DFT results

Calculations on the (010) surface of InGaS2 (space group P21/m) (7.3 Å film) with vdW-DF3-opt1 yield an electron affinity χ of 3.76 eV. Calculations on Pb3S2Se(010) surface (space group C2/c, #15) (12.7 Å thick layer) with DFT (PBEsol) yield an electron affinity χ of 3.74 eV. With r2SCAN meta-GGA, we obtain for Sr2HfPbO6(010) surface (space group P2_1/c, #14) (8.8 Å thick layer) an electron affinity χ of 4.37 eV. Calculations on the (11-20) surface of Ba2H3I (space group P-3m1) (11.1 Å film) with DFT-LDA yield an electron affinity χ of 1.28 eV.